First-principles data

formula	symmetry	functional	F_vib(50 K) [meV per atom]	F_vib(100 K) [meV per atom]	F_vib(200 K) [meV per atom]	F_vib(298 K) [meV per atom]	F_vib(600 K) [meV per atom]	F_vib(1000 K) [meV per atom]
Cu2GaF6	Pnnm	r2SCAN meta-GGA	46	43	29	6	-105	-311
terbium stannate	Fd-3m	r2SCAN meta-GGA	64	62	52	34	-56	-232
pilsenite (Bi4Te3)	R-3m	r2SCAN+rVV10	12	2	-33	-81	-273	-587
LiSrBO3	P21/c	r2SCAN meta-GGA	88	86	78	64	-14	-168